Computed values

| compound | space group | system | functional | result |
|---|---|---|---|---|
| wurtzite aluminum nitride | P6_3mc | vacant aluminum site adjacent to yttrium at the aluminum position (Va_{Al}–Y_{Al}), charge -1, spin 1, about Cs symmetry, nucleus: Al with 4 N at 1.86 to 1.89 Å, 1.86 Å from the atom with the most spin, mean of 2 alike | DD-PBE0 on HSE06 geometries | ²⁷Al quadrupolar coupling constant 3.38 MHz; atomic spin population (Voronoi partitioning) -0.003 electrons |
| corundum (alumina) | - | yttrium at the aluminum position adjacent to carbon at the oxygen position (Y_{Al}–C_{O}), charge 0, spin 1, about C1 symmetry, nucleus: Al with 5 O at 1.86 to 1.99 Å and 1 C at 1.96 Å, 1.96 Å from the atom with the most spin | HSE06 hybrid DFT | ²⁷Al quadrupolar coupling constant -8.74 MHz; asymmetry parameter η 0.22; atomic spin population (Voronoi partitioning) 0.046 electrons; spin-up minus spin-down s occupation in the atom's PAW sphere 0.005 electrons; p contribution to the site's PAW-sphere spin magnetisation 0.013 electrons; N_d↑ − N_d↓ in the atom's PAW sphere 0.012 electrons |